Calculated properties

PBE predicts that the (11-20) facet of Nb2C [P-3m1] (thickness t = 4.7 Å) has an average nearest-neighbour interatomic distance of 2.100 Å, a distance between the top and bottom atomic planes of the slab of 2.976 Å and a minimum nearest-neighbour distance of 2.068 Å.

r2SCAN predicts that the (10-11) facet of ilmenite TiFeO3 (thickness t = 8.3 Å) has an average nearest-neighbour interatomic distance of 1.866 Å, a distance between the top and bottom atomic planes of the slab of 7.692 Å and a minimum nearest-neighbour distance of 1.767 Å.

PBE gives the (11-20) facet of ordered Hf0.75Zr0.25 [P-6m2] (thickness t = 9.6 Å) an average nearest-neighbour interatomic distance of 3.040 Å, a distance between the top and bottom atomic planes of the slab of 7.820 Å and a minimum nearest-neighbour distance of 3.013 Å.

r2SCAN gives the (010) surface of In4AlSb5 [Cm] (6.9 Å film) an average nearest-neighbour interatomic distance of 2.769 Å, a distance between the top and bottom atomic planes of the slab of 5.199 Å and a minimum nearest-neighbour distance of 2.650 Å.

rVV10 gives a sheet of GeBi2Te4 [R-3m] (2 layers) an average nearest-neighbour interatomic distance of 3.084 Å, a thickness excluding van der Waals radii of 25.20 Å and an average interlayer spacing of 14.03 Å.

PBE gives the (11-20) facet of RbLuSe2 [R-3m] (thickness t = 4.2 Å) an average nearest-neighbour interatomic distance of 2.897 Å, a distance between the top and bottom atomic planes of the slab of 2.657 Å and a minimum nearest-neighbour distance of 2.683 Å.

LDA gives the (11-20) surface of Ti2CN [R-3m] (4.5 Å film) an average nearest-neighbour interatomic distance of 2.052 Å, a distance between the top and bottom atomic planes of the slab of 3.097 Å and a minimum nearest-neighbour distance of 2.014 Å.

r2SCAN gives the (101) surface of Zr2Rh [I4/mcm] (8.4 Å film) an average nearest-neighbour interatomic distance of 2.653 Å, a distance between the top and bottom atomic planes of the slab of 6.943 Å and a minimum nearest-neighbour distance of 2.605 Å.